First-principles data

We ran r2SCAN+U on AsFeMg<sub>2</sub>O<sub>6</sub> in #146 and found that its spontaneous polarisation is 80.7 μC/cm², its switching barrier upper bound is 84.6 meV/atom, its polar well depth upper bound is 57.3 meV/atom, its ideal switching field upper bound is 54.2 MV/cm and its non-polar reference's energy above the crystal is 57.3 meV/atom.
When Ba2Al2O5 in Imma is calculated with DFT-r2SCAN, the spontaneous polarisation is 0.0 μC/cm².
We ran DFT-r2SCAN on lead(II) zirconate in #8 and found that its spontaneous polarisation is 67.1 μC/cm², its switching barrier upper bound is 22.9 meV/atom, its polar well depth upper bound is 22.9 meV/atom, its ideal switching field upper bound is 5.7 MV/cm and its non-polar reference's energy above the crystal is 22.9 meV/atom.
We ran r2SCAN+U on Ca2Mn2Si4O11(OH)4·2H2O in C2 and found that its spontaneous polarisation is 1.5 μC/cm² and its switching barrier upper bound is 8.1 meV/atom.
We ran DFT-r2SCAN on BeHgSe<sub>2</sub> in #33 and found that its spontaneous polarisation is 59.9 μC/cm², its switching barrier upper bound is 189 meV/atom, its polar well depth upper bound is 189 meV/atom, its ideal switching field upper bound is 28.8 MV/cm and its non-polar reference's energy above the crystal is 189 meV/atom.
When yttrium orthoscandate in #185 is calculated with DFT-r2SCAN, the spontaneous polarisation is 6.1 μC/cm², the switching barrier upper bound is 1.8 meV/atom, the polar well depth upper bound is 1.8 meV/atom, the ideal switching field upper bound is 5.3 MV/cm and the non-polar reference's energy above the crystal is 1.8 meV/atom.
In experiments on BiMnO3 (phase not stated), the spontaneous polarisation is 0.25 μC/cm² (ceramic, 220 K, bulk pellet, P-E hysteresis loop). When bismuth manganese trioxide in #15 is calculated with r2SCAN+U, the spontaneous polarisation is 0.0 μC/cm².